Relaxed structures from a DFT study of these cases:
- H2O adsorbed on a full inhibitor layer of (diethylamino)trimethylsilane (bound by SiMe3(NEt2) → SiC7H18N* + ½ H2; 2.0 per nm²) on bare W(110)
- the reaction C7H18NSi* + H2O → SiMe3(NEt2) + OH* at a full inhibitor layer of (diethylamino)trimethylsilane (bound by SiMe3(NEt2) → SiC7H18N* + ½ H2; 2.0 per nm²) on bare W(110)

They can include metastable forms and reference structures, such as a clean host or a free molecule. Learned potentials proposed many of the starting structures, and made any amorphous part.

A slab (C21H54N3Si3W84), relaxed in r2SCAN+rVV10 with the first 42 atoms held:
165
Lattice="12.9382 0 0 -5.9863 11.47 0 0 0 27.5" pbc="T T F"
W 3.862 0.273 6
W 11.586 0.819 6
W 6.373 1.365 6
W 1.159 1.912 6
W 8.883 2.458 6
W 3.669 3.004 6
W -1.545 3.55 6
W 6.179 4.096 6
W 0.965 4.643 6
W 8.69 5.189 6
W 3.476 5.735 6
W -1.738 6.281 6
W 5.986 6.827 6
W 0.772 7.374 6
W 8.497 7.92 6
W 3.283 8.466 6
W -1.931 9.012 6
W 5.793 9.558 6
W 0.579 10.104 6
W -4.635 10.651 6
W 3.09 11.197 6
W 0 0 8.235
W 7.724 0.546 8.235
W 2.51 1.092 8.235
W 10.235 1.639 8.235
W 5.021 2.185 8.235
W -0.193 2.731 8.235
W 7.531 3.277 8.235
W 2.317 3.823 8.235
W 10.042 4.37 8.235
W 4.828 4.916 8.235
W -0.386 5.462 8.235
W 7.338 6.008 8.235
W 2.124 6.554 8.235
W -3.09 7.101 8.235
W 4.635 7.647 8.235
W -0.579 8.193 8.235
W 7.145 8.739 8.235
W 1.931 9.285 8.235
W -3.283 9.832 8.235
W 4.441 10.378 8.235
W -0.772 10.924 8.235
W 3.658 3.008 10.45
W 8.502 7.915 10.449
W 3.084 11.188 10.431
W 3.862 0.282 10.484
W 11.585 0.815 10.477
W 6.358 1.355 10.479
W 1.153 1.905 10.47
W 8.883 2.459 10.482
W -1.54 3.556 10.478
W 6.175 4.088 10.473
W 0.974 4.64 10.461
W 8.694 5.188 10.481
W 3.486 5.755 10.483
W -1.738 6.279 10.476
W 5.99 6.83 10.484
W 0.773 7.369 10.478
W 3.287 8.468 10.483
W -1.927 9.025 10.489
W 5.789 9.54 10.479
W 0.577 10.108 10.483
W -4.64 10.642 10.476
W 7.713 0.53 12.612
W 2.523 1.086 12.623
W 10.248 1.661 12.61
W 2.329 3.809 12.588
W 4.839 4.903 12.614
W -0.409 5.478 12.646
W 7.323 6.007 12.621
W 2.098 6.56 12.643
W -3.087 7.103 12.644
W -0.548 8.241 12.637
W 1.94 9.297 12.628
W -3.291 9.832 12.621
W 4.427 10.358 12.612
W 0.03 0.004 12.651
W 5.042 2.171 12.655
W -0.196 2.712 12.658
W 7.545 3.319 12.66
W 10.041 4.358 12.71
W 7.11 8.741 12.655
W 4.629 7.591 12.805
W -0.822 10.909 12.806
C 6.687 1.907 14.291
C 6.105 10.109 14.303
C -2.124 5.583 14.426
H 7.439 1.037 14.519
H 4.988 10.409 14.512
H -0.995 5.806 14.583
H 7.247 2.785 14.737
H -2.556 6.624 14.65
H -0.37 2.447 14.827
H 6.64 10.989 14.773
H 1.858 6.889 14.886
H -0.055 8.255 14.876
H 4.765 5.418 15.148
N 4.834 7.527 15.247
H -2.754 9.979 15.184
H 3.01 0.234 15.262
H 6.366 6.093 15.265
N -0.968 11.103 15.264
H 3.257 2.497 15.406
H 8.177 7.38 15.522
Si 5.506 1.355 15.64
H 3.159 8.749 15.568
Si 6.09 8.802 15.647
H 0.937 10.293 15.595
C 5.355 6.19 15.667
C -2.385 10.889 15.685
H 10.775 1.133 15.79
H 0.11 3.882 15.762
H 8.056 4.392 15.757
H 2.863 5.709 15.76
C 2.475 6.725 15.79
C -0.454 8.677 15.818
H 9.352 2.126 15.934
C -0.407 2.923 15.857
H -1.526 8.496 15.859
C 3.537 7.796 15.953
C -0.077 10.134 15.976
C 4.096 2.494 16.1
H 4.516 3.504 16.08
Si -2.438 4.734 16.11
H -4.498 9.016 16.068
N 11.163 3.141 16.231
C 7.767 8.159 16.161
H 1.39 1.862 16.35
C 10.337 1.949 16.382
C 8.7 4.679 16.591
H 1.769 6.787 16.622
H 0.014 8.097 16.614
H -0.077 1.007 16.813
C 0.388 1.993 16.758
H 8.387 5.666 16.931
H 3.735 7.927 17.02
H 4.571 10.264 17.026
H -0.069 10.372 17.044
H 7.482 0.784 17.091
H 3.753 2.298 17.121
C 6.557 1.351 17.204
H -0.484 5.821 17.242
C 5.357 5.908 17.165
H 7.767 7.845 17.209
C 5.502 9.718 17.185
C -2.637 10.784 17.185
H 5.899 4.978 17.343
H 6.837 2.389 17.41
H 8.55 3.985 17.42
C -1.563 5.77 17.411
H -1.945 6.793 17.442
H 6.27 10.452 17.449
H -3.713 10.824 17.364
H 4.352 5.792 17.572
H -2.264 9.849 17.609
H 3.801 0.14 17.738
H 5.866 6.692 17.73
C 10.17 1.526 17.839
H 0.463 2.397 17.771
H 9.548 0.632 17.927
H 6.03 0.975 18.084
H 5.37 9.067 18.053
H 11.135 1.313 18.302
H 9.694 2.322 18.415
H -1.723 5.316 18.393

A slab (C21H56N3OSi3W84), relaxed in r2SCAN+rVV10 with the first 42 atoms held:
168
Lattice="12.9382 0 0 -5.9863 11.47 0 0 0 27.5" pbc="T T F"
W 3.862 0.273 6
W 11.586 0.819 6
W 6.373 1.365 6
W 1.159 1.912 6
W 8.883 2.458 6
W 3.669 3.004 6
W -1.545 3.55 6
W 6.179 4.096 6
W 0.965 4.643 6
W 8.69 5.189 6
W 3.476 5.735 6
W -1.738 6.281 6
W 5.986 6.827 6
W 0.772 7.374 6
W 8.497 7.92 6
W 3.283 8.466 6
W -1.931 9.012 6
W 5.793 9.558 6
W 0.579 10.104 6
W -4.635 10.651 6
W 3.09 11.197 6
W 0 0 8.235
W 7.724 0.546 8.235
W 2.51 1.092 8.235
W 10.235 1.639 8.235
W 5.021 2.185 8.235
W -0.193 2.731 8.235
W 7.531 3.277 8.235
W 2.317 3.823 8.235
W 10.042 4.37 8.235
W 4.828 4.916 8.235
W -0.386 5.462 8.235
W 7.338 6.008 8.235
W 2.124 6.554 8.235
W -3.09 7.101 8.235
W 4.635 7.647 8.235
W -0.579 8.193 8.235
W 7.145 8.739 8.235
W 1.931 9.285 8.235
W -3.283 9.832 8.235
W 4.441 10.378 8.235
W -0.772 10.924 8.235
W 3.657 3.009 10.447
W 8.502 7.915 10.444
W 3.085 11.189 10.432
W 3.862 0.282 10.482
W 11.587 0.815 10.48
W 6.359 1.355 10.479
W 1.152 1.904 10.471
W 8.883 2.46 10.485
W -1.54 3.556 10.481
W 6.175 4.087 10.474
W 0.974 4.641 10.46
W 8.694 5.187 10.483
W 3.486 5.757 10.485
W -1.738 6.279 10.477
W 5.989 6.83 10.483
W 0.773 7.368 10.478
W 3.287 8.467 10.483
W -1.926 9.024 10.488
W 5.789 9.541 10.479
W 0.576 10.107 10.482
W -4.641 10.641 10.475
W 7.712 0.533 12.613
W 2.52 1.088 12.615
W 10.251 1.663 12.614
W 2.327 3.811 12.586
W 4.839 4.901 12.615
W -0.408 5.479 12.645
W 7.325 6.004 12.616
W 2.099 6.559 12.647
W -3.086 7.1 12.637
W -0.55 8.243 12.642
W 7.112 8.74 12.65
W 1.939 9.293 12.621
W -3.294 9.83 12.617
W 4.432 10.355 12.616
W 0.026 0.003 12.658
W 5.042 2.175 12.652
W -0.199 2.712 12.661
W 7.545 3.313 12.668
W 10.044 4.36 12.721
W 4.632 7.589 12.806
W -0.826 10.914 12.798
C 6.654 1.906 14.309
C 6.132 10.072 14.318
C -2.117 5.602 14.431
H 7.377 1.024 14.531
H 5.021 10.337 14.537
H -0.988 5.834 14.577
H -2.551 6.648 14.633
H 7.22 2.774 14.763
H -0.079 8.321 14.837
H 6.66 10.954 14.791
H -0.267 2.596 14.887
H 1.921 6.907 14.889
H 2.844 10.749 14.918
H 4.756 5.383 15.116
H -2.851 10.03 15.089
H 2.932 0.292 15.177
H 6.378 6.018 15.207
N 4.875 7.486 15.252
N -1.054 11.124 15.258
H 3.228 2.544 15.361
H 8.18 7.22 15.474
C 5.38 6.133 15.633
C -2.49 10.934 15.612
Si 5.452 1.364 15.653
H 8.098 4.467 15.718
H -1.621 8.477 15.744
H 3.241 8.732 15.685
Si 6.155 8.741 15.652
H 0.211 4.014 15.837
H 2.845 5.69 15.806
C 2.503 6.724 15.812
C -0.553 8.688 15.771
H 0.823 10.328 15.756
H 9.267 0.357 15.868
H 10.969 1.24 15.921
C -0.301 3.051 15.924
H -4.394 8.861 15.934
O 2.913 10.937 15.885
H 9.501 2.198 16.024
C 3.6 7.754 15.998
C -0.218 10.141 16.013
C 4.054 2.53 16.07
H 4.492 3.53 16.052
Si -2.412 4.807 16.144
C 7.835 8.045 16.093
N -1.667 3.255 16.318
H 1.485 1.961 16.391
C 10.486 2.047 16.491
C 8.721 4.658 16.595
H 1.776 6.832 16.621
H -0.107 8.085 16.561
C 0.494 2.11 16.814
H 0.015 1.131 16.881
H 3.69 2.348 17.086
H 8.385 5.586 17.056
C 5.413 5.821 17.125
H 3.826 7.831 17.065
H 4.71 10.154 17.143
H -0.313 10.342 17.085
C -2.817 10.812 17.096
H 7.338 0.728 17.198
H 7.866 7.774 17.153
C 5.658 9.625 17.235
H -3.902 10.853 17.216
C 6.444 1.349 17.252
H 8.565 3.859 17.323
H 5.944 4.879 17.273
H -0.535 5.974 17.323
C -1.618 5.9 17.447
H 6.755 2.379 17.453
H -2.029 6.912 17.452
H -2.471 9.872 17.528
H 6.44 10.359 17.461
H 4.417 5.714 17.555
H 3.593 0.162 17.679
H 5.949 6.587 17.689
H 0.593 2.515 17.825
H 9.691 0.739 18.044
C 10.306 1.637 17.952
H 5.847 1.021 18.107
H 5.6 8.948 18.092
H 11.269 1.442 18.423
H -1.808 5.451 18.427
H 9.82 2.44 18.511

A slab (C21H56N3OSi3W84), relaxed in r2SCAN+rVV10 with the first 42 atoms held:
168
Lattice="12.9382 0 0 -5.9863 11.47 0 0 0 27.5" pbc="T T F"
W 3.862 0.273 6
W 11.586 0.819 6
W 6.373 1.365 6
W 1.159 1.912 6
W 8.883 2.458 6
W 3.669 3.004 6
W -1.545 3.55 6
W 6.179 4.096 6
W 0.965 4.643 6
W 8.69 5.189 6
W 3.476 5.735 6
W -1.738 6.281 6
W 5.986 6.827 6
W 0.772 7.374 6
W 8.497 7.92 6
W 3.283 8.466 6
W -1.931 9.012 6
W 5.793 9.558 6
W 0.579 10.104 6
W -4.635 10.651 6
W 3.09 11.197 6
W 0 0 8.235
W 7.724 0.546 8.235
W 2.51 1.092 8.235
W 10.235 1.639 8.235
W 5.021 2.185 8.235
W -0.193 2.731 8.235
W 7.531 3.277 8.235
W 2.317 3.823 8.235
W 10.042 4.37 8.235
W 4.828 4.916 8.235
W -0.386 5.462 8.235
W 7.338 6.008 8.235
W 2.124 6.554 8.235
W -3.09 7.101 8.235
W 4.635 7.647 8.235
W -0.579 8.193 8.235
W 7.145 8.739 8.235
W 1.931 9.285 8.235
W -3.283 9.832 8.235
W 4.441 10.378 8.235
W -0.772 10.924 8.235
W 3.657 3.009 10.446
W 8.503 7.914 10.444
W 3.085 11.189 10.436
W 3.862 0.283 10.481
W 11.585 0.814 10.481
W 6.358 1.355 10.479
W 1.152 1.904 10.47
W 8.883 2.458 10.485
W -1.541 3.555 10.481
W 6.175 4.087 10.473
W 0.972 4.64 10.46
W 8.694 5.186 10.482
W 3.486 5.757 10.482
W -1.738 6.279 10.476
W 5.99 6.829 10.482
W 0.774 7.371 10.479
W 3.288 8.469 10.484
W -1.925 9.025 10.487
W 5.789 9.54 10.478
W 0.578 10.108 10.484
W -4.641 10.642 10.474
W 7.708 0.533 12.62
W 2.521 1.088 12.614
W 10.247 1.66 12.618
W 2.327 3.813 12.586
W 4.839 4.901 12.612
W -0.407 5.48 12.645
W 7.325 6.004 12.616
W 2.099 6.56 12.641
W -3.084 7.101 12.637
W -0.548 8.245 12.639
W 7.113 8.739 12.647
W 1.941 9.296 12.632
W -3.292 9.83 12.615
W 4.432 10.353 12.622
W 0.027 0.001 12.654
W 5.042 2.176 12.65
W -0.198 2.711 12.665
W 7.543 3.315 12.667
W 10.043 4.359 12.714
W 4.634 7.585 12.803
W -0.83 10.915 12.8
C 6.654 1.916 14.311
C 6.141 10.077 14.316
C -2.121 5.597 14.423
H 7.379 1.036 14.542
H 5.026 10.344 14.537
H -0.993 5.825 14.578
H -2.555 6.64 14.637
H -0.336 2.5 14.816
H 7.218 2.781 14.771
H 6.663 10.958 14.795
H 1.919 6.782 14.936
H -0.121 8.29 14.883
H -2.851 10.028 15.105
H 2.985 11.033 15.102
H 2.919 0.288 15.187
H 4.735 5.39 15.16
H 6.362 6.006 15.23
N 4.878 7.489 15.247
H 3.193 2.548 15.339
N -1.062 11.137 15.252
H 8.174 7.177 15.473
H 3.197 8.68 15.466
Si 5.433 1.385 15.644
Si 6.174 8.737 15.639
H 0.81 10.331 15.649
C -2.493 10.936 15.622
H 0.168 3.943 15.732
H 8.075 4.56 15.689
C 5.368 6.141 15.659
C -0.353 2.988 15.848
H -1.635 8.502 15.813
C -0.565 8.701 15.811
H 10.891 1.166 15.947
H 2.88 5.685 15.945
C 2.513 6.706 15.865
C 3.585 7.779 15.946
H -4.371 8.823 15.891
H 9.446 2.119 16.035
C 4.018 2.538 16.049
H 4.451 3.542 16.032
C -0.209 10.16 15.991
Si -2.426 4.768 16.122
C 7.847 8.021 16.075
O 2.955 11.068 16.085
H 1.429 1.879 16.287
N 11.231 3.205 16.25
H 2.701 10.179 16.346
C 10.436 2.004 16.485
C 8.705 4.652 16.577
H -0.115 8.122 16.619
C 0.454 2.055 16.737
H 1.793 6.866 16.673
H -0.041 1.088 16.844
H 3.784 7.999 17
H 3.654 2.355 17.065
H 8.404 5.547 17.122
H 7.885 7.773 17.141
H 4.855 10.287 17.138
H -0.236 10.395 17.061
C -2.802 10.82 17.11
H 7.361 0.872 17.174
C 6.41 1.399 17.25
H 8.521 3.794 17.224
C 5.407 5.871 17.159
C 5.719 9.629 17.234
H -3.886 10.834 17.241
H 5.887 4.906 17.329
H -0.518 5.911 17.273
C -1.598 5.839 17.425
H 6.625 2.448 17.479
H -2.005 6.852 17.454
H -2.427 9.892 17.547
H 6.58 10.256 17.493
H 4.414 5.834 17.607
H 3.593 0.185 17.68
H 0.59 2.484 17.733
H 5.994 6.621 17.692
C 10.294 1.673 17.969
H 9.665 0.795 18.109
H 5.844 0.998 18.095
H 5.561 8.951 18.077
H 11.267 1.484 18.425
H -1.764 5.378 18.403
H 9.842 2.512 18.504

A slab (C21H54N3Si3W84), relaxed in r2SCAN+rVV10 with the first 42 atoms held:
165
Lattice="12.9382 0 0 -5.9863 11.47 0 0 0 27.5" pbc="T T F"
W 3.862 0.273 6
W 11.586 0.819 6
W 6.373 1.365 6
W 1.159 1.912 6
W 8.883 2.458 6
W 3.669 3.004 6
W -1.545 3.55 6
W 6.179 4.096 6
W 0.965 4.643 6
W 8.69 5.189 6
W 3.476 5.735 6
W -1.738 6.281 6
W 5.986 6.827 6
W 0.772 7.374 6
W 8.497 7.92 6
W 3.283 8.466 6
W -1.931 9.012 6
W 5.793 9.558 6
W 0.579 10.104 6
W -4.635 10.651 6
W 3.09 11.197 6
W 0 0 8.235
W 7.724 0.546 8.235
W 2.51 1.092 8.235
W 10.235 1.639 8.235
W 5.021 2.185 8.235
W -0.193 2.731 8.235
W 7.531 3.277 8.235
W 2.317 3.823 8.235
W 10.042 4.37 8.235
W 4.828 4.916 8.235
W -0.386 5.462 8.235
W 7.338 6.008 8.235
W 2.124 6.554 8.235
W -3.09 7.101 8.235
W 4.635 7.647 8.235
W -0.579 8.193 8.235
W 7.145 8.739 8.235
W 1.931 9.285 8.235
W -3.283 9.832 8.235
W 4.441 10.378 8.235
W -0.772 10.924 8.235
W 8.502 7.915 10.448
W 3.084 11.188 10.431
W 3.862 0.282 10.483
W 11.586 0.814 10.478
W 6.358 1.355 10.479
W 1.153 1.905 10.47
W 8.883 2.458 10.482
W 3.658 3.008 10.45
W -1.54 3.556 10.478
W 6.175 4.088 10.474
W 0.973 4.64 10.461
W 8.693 5.188 10.481
W 3.486 5.755 10.485
W -1.739 6.279 10.476
W 5.99 6.829 10.484
W 0.774 7.369 10.478
W 3.287 8.468 10.483
W -1.926 9.024 10.488
W 5.789 9.54 10.479
W 0.578 10.108 10.482
W -4.64 10.642 10.476
W 7.715 0.53 12.613
W 2.524 1.087 12.622
W 10.249 1.661 12.612
W 2.327 3.809 12.59
W 4.838 4.902 12.616
W -0.409 5.477 12.646
W 7.323 6.006 12.619
W 2.097 6.559 12.644
W -3.086 7.103 12.644
W -0.549 8.24 12.636
W 1.94 9.297 12.627
W -3.29 9.831 12.62
W 4.429 10.358 12.613
W 0.031 0.004 12.652
W 5.044 2.171 12.655
W -0.198 2.713 12.657
W 7.544 3.317 12.662
W 10.041 4.357 12.708
W 7.111 8.739 12.653
W 4.629 7.591 12.804
W -0.821 10.908 12.803
C 6.687 1.907 14.295
C 6.112 10.105 14.304
C -2.128 5.58 14.426
H 7.437 1.034 14.521
H 4.995 10.395 14.517
H -1 5.802 14.585
H -2.561 6.621 14.648
H -0.365 2.471 14.833
H 7.246 2.78 14.751
H 6.645 10.985 14.778
H 1.848 6.927 14.888
H -0.072 8.249 14.872
H 4.74 5.418 15.142
H 3 0.233 15.242
N 4.833 7.526 15.242
H -2.765 9.977 15.163
H 6.348 6.075 15.257
N -0.977 11.098 15.258
H 3.243 2.483 15.423
H 8.165 7.318 15.52
Si 5.498 1.35 15.637
H 3.173 8.767 15.57
Si 6.106 8.787 15.639
H 0.924 10.284 15.603
H 8.04 4.528 15.699
H 2.845 5.729 15.748
C 5.34 6.183 15.661
C -2.398 10.886 15.668
H 10.786 1.133 15.777
H 0.104 3.895 15.786
C 2.467 6.749 15.787
C -0.473 8.671 15.814
H 9.356 2.115 15.911
C -0.411 2.933 15.868
H -1.546 8.491 15.852
C 3.541 7.809 15.951
H -4.47 8.957 16.033
C -0.094 10.126 15.976
C 4.092 2.49 16.104
H 4.508 3.5 16.066
Si -2.45 4.732 16.11
C 7.776 8.118 16.145
N 11.156 3.141 16.238
H 1.388 1.875 16.356
C 10.336 1.943 16.37
C 8.681 4.673 16.572
H 1.766 6.812 16.624
H -0.007 8.089 16.61
H -0.077 1.007 16.804
C 0.384 1.996 16.763
H 3.742 7.935 17.019
H 4.616 10.265 17.034
H -0.094 10.364 17.044
H 7.476 0.778 17.087
H 3.764 2.303 17.131
H 8.396 5.61 17.052
C 6.545 1.334 17.204
C 5.342 5.9 17.159
H 7.775 7.822 17.199
C 5.538 9.702 17.185
C -2.664 10.778 17.165
H 8.495 3.869 17.287
H 5.877 4.965 17.336
H -0.505 5.82 17.257
H -3.744 10.809 17.331
H 6.812 2.372 17.426
C -1.586 5.77 17.415
H -1.968 6.794 17.44
H 6.32 10.42 17.45
H 4.337 5.793 17.568
H -2.289 9.847 17.594
H 3.759 0.139 17.722
H 5.859 6.679 17.722
C 10.157 1.508 17.822
H 0.454 2.389 17.78
H 9.537 0.611 17.897
H 5.399 9.048 18.05
H 6.02 0.941 18.078
H 11.117 1.297 18.293
H 9.671 2.299 18.399
H -1.757 5.32 18.397

A slab (C21H54N3Si3W84), relaxed in r2SCAN+rVV10 with the first 42 atoms held:
165
Lattice="12.9382 0 0 -5.9863 11.47 0 0 0 27.5" pbc="T T F"
W 3.862 0.273 6
W 11.586 0.819 6
W 6.373 1.365 6
W 1.159 1.912 6
W 8.883 2.458 6
W 3.669 3.004 6
W -1.545 3.55 6
W 6.179 4.096 6
W 0.965 4.643 6
W 8.69 5.189 6
W 3.476 5.735 6
W -1.738 6.281 6
W 5.986 6.827 6
W 0.772 7.374 6
W 8.497 7.92 6
W 3.283 8.466 6
W -1.931 9.012 6
W 5.793 9.558 6
W 0.579 10.104 6
W -4.635 10.651 6
W 3.09 11.197 6
W 0 0 8.235
W 7.724 0.546 8.235
W 2.51 1.092 8.235
W 10.235 1.639 8.235
W 5.021 2.185 8.235
W -0.193 2.731 8.235
W 7.531 3.277 8.235
W 2.317 3.823 8.235
W 10.042 4.37 8.235
W 4.828 4.916 8.235
W -0.386 5.462 8.235
W 7.338 6.008 8.235
W 2.124 6.554 8.235
W -3.09 7.101 8.235
W 4.635 7.647 8.235
W -0.579 8.193 8.235
W 7.145 8.739 8.235
W 1.931 9.285 8.235
W -3.283 9.832 8.235
W 4.441 10.378 8.235
W -0.772 10.924 8.235
W 3.089 11.189 10.438
W 3.863 0.281 10.484
W 11.575 0.802 10.483
W 6.355 1.358 10.477
W 1.151 1.906 10.466
W 8.881 2.459 10.483
W 3.655 3.007 10.45
W -1.542 3.554 10.476
W 6.173 4.089 10.473
W 0.972 4.638 10.457
W 8.696 5.193 10.484
W 3.486 5.756 10.478
W -1.739 6.281 10.473
W 5.988 6.828 10.472
W 0.775 7.371 10.471
W 8.497 7.925 10.453
W 3.299 8.479 10.496
W -1.924 9.024 10.489
W 5.784 9.536 10.482
W 0.584 10.112 10.48
W -4.636 10.652 10.469
W 7.696 0.543 12.613
W 2.521 1.086 12.63
W 10.238 1.663 12.604
W 2.327 3.798 12.576
W 4.842 4.916 12.602
W -0.413 5.471 12.635
W 7.341 5.992 12.612
W 2.098 6.557 12.634
W -0.542 8.25 12.625
W 7.166 8.706 12.612
W 1.933 9.325 12.609
W -3.277 9.827 12.619
W -5.964 11.466 12.605
W 5.026 2.173 12.655
W -0.201 2.724 12.657
W 7.538 3.323 12.661
W 10.038 4.364 12.719
W -3.064 7.09 12.657
W 4.635 7.653 12.79
W 4.461 10.37 12.779
W -0.822 10.912 12.806
C 6.656 1.934 14.302
C -2.117 5.637 14.403
H 7.402 1.066 14.536
H -0.981 5.827 14.56
H -2.526 6.709 14.6
H 1.609 6.551 14.713
H 7.203 2.811 14.76
H -0.554 2.604 14.885
H 0.129 8.352 14.856
H 7.677 8.347 14.966
C 4.711 10.517 14.953
H 4.856 5.455 15.07
H -2.644 9.839 15.245
H 5.47 11.281 15.185
H 2.991 0.074 15.293
H 6.308 6.391 15.302
N 4.56 7.53 15.262
N -0.945 11.1 15.272
H 3.091 2.351 15.365
H 2.836 5.438 15.413
H 3.778 10.863 15.415
H 2.711 8.478 15.513
Si 5.428 1.383 15.62
C 2.301 6.372 15.569
H 1.023 10.443 15.577
H 10.463 1.406 15.71
C 5.281 6.289 15.658
C -2.338 10.784 15.721
H 8.007 4.539 15.778
C -0.235 8.728 15.831
C 7.219 8.872 15.821
C -0.553 3 15.948
H 4.284 3.485 15.949
H 0.038 3.921 15.915
C 3.192 7.559 15.868
H -1.284 8.464 15.942
Si 5.361 9.06 15.856
H 7.665 9.869 15.856
C 3.945 2.448 16.034
H 9.135 2.476 16.045
C 0.03 10.209 15.976
Si -2.488 4.919 16.127
N 11.034 3.308 16.339
H 1.164 1.791 16.367
C 10.122 2.175 16.409
H 1.597 6.215 16.393
C 8.635 5.024 16.528
H 8.351 6.08 16.551
H 0.33 8.185 16.592
H 7.551 8.323 16.711
H -0.355 0.998 16.766
C 0.17 1.956 16.784
H 3.295 7.645 16.954
H 0.039 10.456 17.042
H 3.638 2.281 17.073
C 5.276 5.895 17.128
H 7.383 0.958 17.152
C 6.43 1.482 17.215
H 5.809 4.947 17.225
C -2.557 10.691 17.226
H -0.522 6.003 17.254
H 6.656 2.538 17.394
C -1.603 5.97 17.408
H -1.969 6.999 17.424
H -3.626 10.575 17.416
H 8.427 4.6 17.514
H 4.271 5.749 17.527
H 3.76 0.12 17.748
C 4.971 9.352 17.685
H -2.049 9.834 17.673
H 9.41 0.669 17.803
C 9.986 1.598 17.816
H 0.267 2.279 17.824
H 5.796 6.622 17.752
H 3.93 9.635 17.852
H 5.578 10.214 17.985
H 5.893 1.111 18.091
H 10.96 1.38 18.252
H -1.782 5.532 18.393
H 5.215 8.535 18.366
H 9.476 2.306 18.474

A slab (C14H37N2OSi2W84), relaxed in r2SCAN+rVV10 with the first 42 atoms held:
140
Lattice="12.9382 0 0 -5.9863 11.47 0 0 0 27.5" pbc="T T F"
W 3.862 0.273 6
W 11.586 0.819 6
W 6.373 1.365 6
W 1.159 1.912 6
W 8.883 2.458 6
W 3.669 3.004 6
W -1.545 3.55 6
W 6.179 4.096 6
W 0.965 4.643 6
W 8.69 5.189 6
W 3.476 5.735 6
W -1.738 6.281 6
W 5.986 6.827 6
W 0.772 7.374 6
W 8.497 7.92 6
W 3.283 8.466 6
W -1.931 9.012 6
W 5.793 9.558 6
W 0.579 10.104 6
W -4.635 10.651 6
W 3.09 11.197 6
W 0 0 8.235
W 7.724 0.546 8.235
W 2.51 1.092 8.235
W 10.235 1.639 8.235
W 5.021 2.185 8.235
W -0.193 2.731 8.235
W 7.531 3.277 8.235
W 2.317 3.823 8.235
W 10.042 4.37 8.235
W 4.828 4.916 8.235
W -0.386 5.462 8.235
W 7.338 6.008 8.235
W 2.124 6.554 8.235
W -3.09 7.101 8.235
W 4.635 7.647 8.235
W -0.579 8.193 8.235
W 7.145 8.739 8.235
W 1.931 9.285 8.235
W -3.283 9.832 8.235
W 4.441 10.378 8.235
W -0.772 10.924 8.235
W 3.864 0.284 10.475
W 11.588 0.831 10.474
W 6.359 1.356 10.479
W 1.152 1.899 10.471
W 8.881 2.459 10.482
W 3.66 3.012 10.451
W -1.541 3.555 10.48
W 6.18 4.093 10.478
W 0.973 4.636 10.464
W 8.697 5.193 10.484
W 3.478 5.738 10.471
W -1.739 6.277 10.473
W 5.994 6.832 10.476
W 0.771 7.368 10.471
W 8.49 7.918 10.47
W 3.281 8.463 10.458
W -1.929 9.021 10.488
W 5.798 9.562 10.482
W 0.579 10.111 10.484
W -4.645 10.645 10.483
W 3.097 11.191 10.456
W 7.702 0.541 12.631
W 2.53 1.077 12.611
W 10.245 1.649 12.641
W 5.035 2.176 12.64
W -0.185 2.697 12.643
W 2.333 3.821 12.594
W 4.83 4.941 12.629
W -0.39 5.483 12.65
W 7.321 6.019 12.638
W 2.111 6.559 12.632
W 4.621 7.665 12.631
W -0.54 8.229 12.628
W 1.922 9.294 12.63
W -3.235 9.808 12.589
W 4.386 10.381 12.581
W 7.537 3.326 12.662
W 10.044 4.359 12.694
W -3.066 7.094 12.665
W 7.097 8.73 12.704
W -5.957 11.459 12.697
W -0.812 10.907 12.812
C 6.637 1.94 14.293
C -2.111 5.561 14.412
O 7.023 10.096 14.367
H 7.364 1.063 14.542
H -0.985 5.777 14.581
H -2.55 6.598 14.658
H -0.278 2.743 14.813
H 7.182 2.819 14.753
H -5.078 10.197 14.839
H -0.051 8.349 14.932
H 10.626 1.399 14.951
H 3.032 2.303 15.292
H -2.556 9.765 15.302
N -0.927 11.1 15.288
H -2.988 11.46 15.261
H 9.236 2.342 15.509
Si 5.395 1.402 15.616
H 1.054 10.455 15.557
C -2.309 10.746 15.736
C 10.199 1.943 15.833
H 4.191 3.496 15.818
H 8.043 4.383 15.82
C -0.461 2.827 15.931
C -0.175 8.751 15.949
C 3.884 2.454 15.956
C 0.078 10.24 16.002
H -0.278 0.674 16.123
Si -2.428 4.697 16.093
N 11.077 3.049 16.18
H 0.105 3.714 16.225
H 1.222 1.571 16.324
H -1.159 8.463 16.317
C 0.154 1.583 16.546
H 9.293 0.138 16.572
C 8.715 4.804 16.569
H 0.58 8.243 16.554
H 8.441 5.858 16.671
C 9.962 0.921 16.94
H 3.575 2.33 17
H -0.394 5.808 17.075
H 0.124 10.539 17.054
H 7.327 1.095 17.21
C 6.35 1.575 17.227
C -2.557 10.719 17.24
H 10.881 0.443 17.269
H 6.512 2.646 17.386
C -1.436 5.654 17.365
H -3.614 10.501 17.412
H 8.54 4.314 17.531
H -1.878 6.641 17.519
H 0.019 1.575 17.63
H 3.644 0.209 17.711
H 9.502 1.405 17.804
H -1.976 9.951 17.751
H 5.797 1.199 18.091
H -1.449 5.128 18.322
